crystal, symmetry, case, functional, remark, result
NiAu3, No. 12, -, DFT (LDA), -, average DOS within approximately ±0.4 eV of the Fermi level 0.848 states/eV per atom
HfZr2Rh6Ga3, No. 71, at 7.5 GPa, optPBE-vdW, -, average DOS within approximately ±0.4 eV of the Fermi level 0.313 states/eV per atom
Ti3WO8, Immm, -, r2SCAN+D3(BJ)-ATM, -, average DOS within approximately ±0.4 eV of the Fermi level 0.389 states/eV per atom; spin polarisation near the Fermi level 55.72 %; largest local spin magnetic moment μ_spin 0.583 μ_B
ordered Ta4Al0.5Ga0.5Ge, No. 89, "under biaxial strain of +2.4% in the (001) plane, other dimensions fixed", TASK, -, average DOS within approximately ±0.4 eV of the Fermi level 0.512 states/eV per atom
Nb3W2, No. 69, -, DFT-HSE06, -, average DOS within approximately ±0.4 eV of the Fermi level 0.741 states/eV per atom
RuIr2Zn6Pd3, No. 65, -, optPBE-vdW, -, average DOS within approximately ±0.4 eV of the Fermi level 0.589 states/eV per atom
BaNbP2O8, No. 12, "+2.25% [100] uniaxial strain, lateral dimensions fixed", r2SCAN+rVV10, "doubtful: a missing or small moment may come from starting with too little spin, or none", average DOS within approximately ±0.4 eV of the Fermi level 0.433 states/eV per atom
Nb3SeO8, No. 12, -, HISS, -, average DOS within approximately ±0.4 eV of the Fermi level 0.337 states/eV per atom
PbTiS2Se2, No. 156, -, DFT-r2SCAN, -, average DOS within approximately ±0.4 eV of the Fermi level 0.232 states/eV per atom
ordered Sc2Hf0.5Ti0.5In3, No. 139, under biaxial strain of +2.25% in the (001) plane, LDA+SOC, -, average DOS within approximately ±0.4 eV of the Fermi level 0.940 states/eV per atom; largest local spin magnetic moment μ_spin 0.008 μ_B
HfZr5N6, No. 123, -, OFR2, -, average DOS within approximately ±0.4 eV of the Fermi level 0.319 states/eV per atom
TiTe2, No. 43, -, DFT-PBEsol, -, average DOS within approximately ±0.4 eV of the Fermi level 0.554 states/eV per atom
PtTeS, No. 156, -, HSE06+D3(BJ), -, average DOS within approximately ±0.4 eV of the Fermi level 0.198 states/eV per atom
Hf5TiS6, No. 189, under biaxial strain of +1% in the (0001) plane, r2SCAN-L, -, average DOS within approximately ±0.4 eV of the Fermi level 0.147 states/eV per atom; strain energy 2.391 meV/atom; avg. in-plane stress (+ = tension) 2.652 GPa
PtSi2, No. 64, lattice fixed to that of NiSi2, DFT-r2SCAN, -, average DOS within approximately ±0.4 eV of the Fermi level 0.213 states/eV per atom
Ta2Pt3, No. 69, -, rev-vdW-DF2, -, average DOS within approximately ±0.4 eV of the Fermi level 0.596 states/eV per atom
MnRu2Al, No. 166, -, PBEsol+SOC, -, average DOS within approximately ±0.4 eV of the Fermi level 0.489 states/eV per atom; largest local spin magnetic moment μ_spin 2.503 μ_B; largest orbital moment magnitude on any atom 0.023 μ_B
RhAu3, Pm-3m, -, DFT-PBEsol, -, "average DOS within approximately ±0.4 eV of the Fermi level 0.996 states/eV per atom; G_Hill 33.37 GPa; aggregate Young's modulus Y (VRH) 94.82 GPa; maximum zone-centre vibrational frequency of the computational cell 183.2 cm^-1; mixing enthalpy (reference states: Au and Rh, both in space group Fm-3m) 156.5 meV/atom; Poisson's ratio (Voigt–Reuss–Hill average) 0.421"
Ga2AlB3N2Sb4, No. 8, -, DFT-r2SCAN, -, "average DOS within approximately ±0.4 eV of the Fermi level 0.189 states/eV per atom; G_Hill 42.76 GPa; aggregate Young's modulus Y (VRH) 109.4 GPa; Poisson's ratio (Voigt–Reuss–Hill average) 0.279; longitudinal sound velocity v_l (polycrystalline) 5.017 km/s; speed of sound (shear waves, polycrystal) 2.777 km/s"
Sc2Ni5RhB4, No. 65, -, DFT-PBEsol, -, average DOS within approximately ±0.4 eV of the Fermi level 0.527 states/eV per atom; G_Hill 123.5 GPa; aggregate Young's modulus Y (VRH) 313.0 GPa; maximum zone-centre vibrational frequency of the computational cell 716.8 cm^-1; Poisson's ratio (Voigt–Reuss–Hill average) 0.267; longitudinal sound velocity v_l (polycrystalline) 7.494 km/s
HfNb2Ru3N6, No. 149, -, DFT (LDA), -, average DOS within approximately ±0.4 eV of the Fermi level 0.509 states/eV per atom
Cu2InO4, No. 88, -, optB88-vdW, -, average DOS within approximately ±0.4 eV of the Fermi level 0.482 states/eV per atom; spin polarisation near the Fermi level 1.92 %; largest local spin magnetic moment μ_spin 0.021 μ_B
Ti3C2Ta, No. 194, -, SCAN+rVV10, -, average DOS within approximately ±0.4 eV of the Fermi level 0.569 states/eV per atom
Ir6Zn3Al2Ga, No. 71, "[001], [010] shear strain component = +2.4%", DFT (LDA), -, average DOS within approximately ±0.4 eV of the Fermi level 0.317 states/eV per atom